Simulation summary

Calculations on C₅H₅BrIN (P2₁/m, no. 11) with rVV10 yield a volume of 14.4 Å³/atom.
With GAM, we obtain for InSbS₂ (P4/mmm, no. 123) (remark: doubtful) a Poisson's ratio (Hill average) of 0.347, a transverse speed of sound in a polycrystal of 1.742 km/s and an elastic Debye temperature of 198.4 K.